Calculated properties

Pb_In (10-fold site) in tetragonal RhIn₅ (space group No. 140) (1 of 20 replaced) was studied in HSE06 (remark: doubtful), where its D(E) averaged from about 0.4 eV below to about 0.4 eV above EF equals 0.345 states/eV per atom.
Nb_Mo (site 2 of 4) in tetragonal Ta₂Mo₃ (space group No. 123) (with 16.7% niobium) was studied in PBEsol, where its D(E) averaged from about 0.4 eV below to about 0.4 eV above EF equals 0.740 states/eV per atom.
Within r²SCAN+rVV10, Fe_Cu in cubic LiCu₂Si (space group No. 225) (1 of 16 replaced) is found to have a D(E) averaged from about 0.4 eV below to about 0.4 eV above EF of 0.224 states/eV per atom, a spin polarization near the Fermi level of -5.20 % and a maximum site-projected spin moment of 2.350 μ_B.
Neutral V_Au in hexagonal Pd₅AuIn₃ (space group No. 193) (36-atom host supercell) was studied in HSE06, where its D(E) averaged from about 0.4 eV below to about 0.4 eV above EF equals 0.286 states/eV per atom.
Cr_Zr in hexagonal Zr₃O (space group No. 182) (1 of 18 replaced) was studied in HSE06 (remark: doubtful: the cell isn't fully relaxed), where its D(E) averaged from about 0.4 eV below to about 0.4 eV above EF equals 0.450 states/eV per atom, its spin polarization near the Fermi level equals 3.68 %, its total spin magnetic moment of the cell equals 3.05 μ_B and its maximum site-projected spin moment equals 3.659 μ_B.
Within r2SCAN, HfPtPd2Te8 (space group P3m1) is found to have a D(E) averaged from about 0.4 eV below to about 0.4 eV above EF of 0.383 states/eV per atom.
Within PBEsol, C substituting for N (site 5 of 7) in Hf5ZrVN7 (space group R3m) (14.3% C) (remark: not the ground state; doubtful) is found to have a D(E) averaged from about 0.4 eV below to about 0.4 eV above EF of 0.406 states/eV per atom.
Within HSE06+D3(BJ), Nb_W (next to 3 S and 3 Te) in trigonal Ta₂W₂S₇Te (space group No. 156) (1 of 8 replaced) (remark: doubtful: the cells may differ in a second way, such as a distortion that only some of them made, so their differences needn't come from the stated change) is found to have a D(E) averaged from about 0.4 eV below to about 0.4 eV above EF of 0.380 states/eV per atom.
Within HSE06, tetragonal RuNiGe₄ (space group No. 140) is found to have a D(E) averaged from about 0.4 eV below to about 0.4 eV above EF of 0.302 states/eV per atom.
Co substituting for Ni in YNiIn2 (space group Cmcm) (1 in 8) was studied in r2SCAN, where its D(E) averaged from about 0.4 eV below to about 0.4 eV above EF equals 0.480 states/eV per atom.
tetragonal Pd₉Au₂Ag (space group No. 123) was studied in r²SCAN+D3(BJ)-ATM, where its D(E) averaged from about 0.4 eV below to about 0.4 eV above EF equals 1.135 states/eV per atom.
Within optPBE-vdW, cubic MgIn₇ (space group No. 225) (remark: doubtful) is found to have a D(E) averaged from about 0.4 eV below to about 0.4 eV above EF of 0.527 states/eV per atom.